DFT results

crystal  case  theory  remark  result
aluminum nitride  v_N-v_Al associate, total magnetization (μB): 1 for q = -1, 0 for q = -2  DFT-HSE06  such values missed their lab check  full width at half maximum of the emission band at 0 K for electron capture at charge -1 0.59 eV
monoclinic zirconium oxide  Tc_Zr defect, total magnetization (μB): 1 for q = -4, 0 for q = -5  HISS  one charge is never the lowest (negative U); the host also self-traps holes; such values missed their lab check  spectral width of the emission at T = 0 K (h⁺ capture, initial q = -5) 0.52 eV
monoclinic hafnium dioxide  Ti_Hf-F_O associate, O site in a shell of 3 Hf, mean radius 2.08 Å, charge states +1 and 0 with net moments of 0 μB and 1 μB respectively, the 0 state being metastable  DFT-HSE06  the host also self-traps holes; such values missed their lab check  spectral width of the emission at T = 0 K (h⁺ capture, initial q = 0) 0.56 eV